Pt3CuO4(0 2 1) surface (Cmmm, #65) by r²SCAN+rVV10 → surface energy 1.45 J/m^2
BaGeAs2(1 0 0) surface (I-42d, #122) by DFT-r2SCAN → surface energy 0.60 J/m^2
Tl3BiF6 (P21/c), (100) surface by DFT-r2SCAN → surface energy 0.10 J/m^2
Hf7ZnY8N16(10-17) surface (R-3m, #166) by DFT-r2SCAN → surface energy 1.63 J/m^2
RbBaBi (P-62m), (10-11) surface by DFT-r2SCAN → surface energy 0.34 J/m^2
PtFe2MgO6(10-17) surface (R3, #146) by r²SCAN+U (remark: may be polar) → surface energy 1.68 J/m^2
BePt4S5 (P42/m), (132) surface by DFT-r2SCAN (remark: may be polar) → surface energy 0.99 J/m^2
GaCd2AsS2(1 5 0) surface (Cmc21, #36) by r²SCAN+rVV10 → surface energy 0.61 J/m^2
InP(1 0 0) surface by r²SCAN+rVV10 → surface energy 1.09 J/m^2 [experiment: InP (F-43m): surface energy = 0.86 J/m² ((110) face, fracture surface energy)]
Ir4Ga3Al (P4/mmm), (103) surface by DFT-r2SCAN → surface energy 1.48 J/m^2
GeSe2O6(0001) surface (P-3, #147) by r²SCAN+rVV10 → surface energy 0.15 J/m^2
Ta2TeO8(1 0 0) surface (P21/c, #14) by DFT-r2SCAN → surface energy 0.95 J/m^2
InCd2SbS2(1 0 0) surface (Imm2, #44) by DFT-r2SCAN → surface energy 0.41 J/m^2
KNaSn2Cl6 (R3), (10-14) surface by r²SCAN+rVV10 → surface energy 0.21 J/m^2
Cd2Se3S(1 0 2) surface (P21, #4) by r²SCAN+rVV10 → surface energy 0.52 J/m^2
Cs2GeCl2F2 (Pnma), (010) surface by r²SCAN+rVV10 (remark: perhaps lowered by a distortion) → surface energy 0.17 J/m^2
Pd3BaSb4(1 1 3) surface (Cmcm, #63) by DFT-r2SCAN (remark: perhaps lowered by a distortion) → surface energy 0.48 J/m^2
YReB2 (Pnma), (101) surface by DFT-r2SCAN → surface energy 2.27 J/m^2
HgPt(1 1 1) surface (P4/mmm, #123) by DFT-PBEsol → surface energy 1.14 J/m^2
MoNa2O4(1 0 0) surface (Fd-3m, #227) by DFT-r2SCAN (remark: may be polar) → surface energy 1.38 J/m^2
Mo4TaTiSc4C10(1 0 -3) surface (P2/m, #10), same orientation, cut at a different position by DFT-r2SCAN → surface energy 2.14 J/m^2
VLiO3(10-14) surface (R3c, #161) by DFT-PBEsol → surface energy 0.70 J/m^2
ZnNaSb(0 1 1) surface (Pbca, #61) by DFT-r2SCAN → surface energy 0.42 J/m^2
Sn2SeS(21-34) surface (R3m, #160) by DFT-r2SCAN → surface energy 0.20 J/m^2